open-framework Si (Si24) in Cmcm, +1.6% [010] uniaxial strain by GFN1-xTB (tight binding) -> energy relative to the unstrained structure 2.376 meV/atom, applied uniaxial stress (σ > 0 for tension) 2.000 GPa
cotunnite HfO₂, -3% [010] uniaxial strain, lateral dimensions fixed by r2SCAN -> lowest optical phonon frequency at Γ (imaginary shown as negative) 94.03 cm-1, mean electronic dielectric constant ε∞ 5.328, static refractive index n(0) averaged over directions 2.308 [measured: unstrained HfO2 (phase not stated): electronic permittivity 4 (refractive index squared), refractive index 2.122 (at 589 nm)]
ordered Mg₀.₅Cd₀.₅S₀.₇₅Se₀.₂₅ in P3m1 by evGW@r2SCAN -> computed band-gap energy 3.05 eV
ordered GeSe₀.₅Te₀.₅ in I-42d by PET-OMat-S (machine-learned potential) (remark: without LO-TO splitting) -> highest Γ-point phonon frequency 159 cm-1
CdLiSb in P6₃mc by HSE06 -> computed lowest direct bandgap 0.673 eV
RhTa₅ in P4/mmm, ε_biax = -1% in the (001) plane by r2SCAN -> average volume per atom 17.1 Å3/atom
CdZn3SeTe3 in R3m by N12 -> conduction-band effective mass 0.08 m0
ClHfS₂Tl in P2₁/m by r2SCAN -> lowest optical phonon frequency at Γ (imaginary shown as negative) 26.15 cm-1, mean electronic dielectric constant ε∞ 5.918, static refractive index n(0) averaged over directions 2.433